Simulation summary

We ran PBEsol on tetragonal (P42/nmc) Hf0.5Zr0.5O2 with Zn on 3.12% of the cation sites and compensating vacancies on 1.56% of the O sites (clamped to the polar phase's (001) plane at +2% biaxial strain, in its own lowest orientation, one quasi-random Zr16Hf15ZnO63 cell) (remark: the same calculation in r2SCAN+rVV10 missed its lab check; the tetragonal cell is distorted, and is tetragonal only on average) and found that its energy relative to the polar Pca21 film is 26.4 meV per formula unit. We ran PBEsol on antipolar orthorhombic (Pbca) ZrO2 with Ca on 6.25% of the cation sites and compensating vacancies on 3.12% of the O sites (clamped to the polar phase's (111) plane at 0% biaxial strain, in its own lowest orientation, one quasi-random Zr30Ca2O62 cell) (remark: not checked against measurements; the polar phase is strongly distorted) and found that its energy relative to the polar Pca21 film is -9.7 meV per formula unit. When Al-doped monoclinic HfO2 (P21/c) with Al on 12.5% of cation sites and charge-compensating vacancies on 3.12% of O sites (lattice-matched to the polar phase's (001) plane under 0% biaxial strain, own minimum-energy orientation, cation disorder from a single Hf28Al4O62 SQS) is calculated with r²SCAN (remark: not checked against measurements; a more distorted form of the stress-free polar phase is lower), the energy relative to the polar Pca21 film is -50.4 meV per formula unit. We ran r2SCAN+rVV10 on tetragonal (P42/nmc) HfO2 with Gd on 6.25% of the cation sites and compensating vacancies on 1.56% of the O sites (clamped to the polar phase's (001) plane at -2% biaxial strain, in its own lowest orientation, one quasi-random Hf30Gd2O63 cell) (remark: this method missed its lab check) and found that its energy relative to the polar Pca21 film is 34.5 meV per formula unit. When tetragonal (P42/nmc) Hf0.5Zr0.5O2 with Ce on 12.5% of the cation sites (clamped to the polar phase's (111) plane at +2% biaxial strain, in its own lowest orientation, one quasi-random Hf14Zr14Ce4O64 cell) is calculated with LDA (remark: the same calculation in r2SCAN+rVV10 missed its lab check; the tetragonal cell is distorted, and is tetragonal only on average), the energy relative to the polar Pca21 film is -2.1 meV per formula unit. When the tetragonal (P42/nmc) phase of HfO2 doped with Y on 12.5% of cation sites, with 3.12% of the O sites vacant for charge compensation (lattice-matched to the polar phase's (111) plane under 0% biaxial strain, own minimum-energy orientation, cation disorder from a single Hf28Y4O62 SQS) is calculated with r2SCAN+rVV10 (remark: this method missed its lab check; the tetragonal cell is distorted, and is tetragonal only on average), the energy relative to the polar Pca21 film is -6.2 meV per formula unit. We ran PBEsol on Be-doped monoclinic ZrO2 (P21/c) with Be on 3.12% of cation sites and charge-compensating vacancies on 1.56% of O sites (lattice-matched to the polar phase's (001) plane under -2% biaxial strain, own minimum-energy orientation, cation disorder from a single Zr31BeO63 SQS) (remark: not checked against measurements) and found that its energy relative to the polar Pca21 film is -58.9 meV per formula unit. When Hf0.5Zr0.5O2:Sr (Pca2₁, 3.12% cation-site substitution, 1.56% of O sites vacant for charge balance) (lattice-matched to the polar phase's (001) plane under 0% biaxial strain, own minimum-energy orientation, cation disorder from a single Zr16Hf15SrO63 SQS) is calculated with HSE06 on r2SCAN+rVV10 geometries (remark: not checked against measurements), the energy relative to the polar Pca21 film is 0.0 meV per formula unit.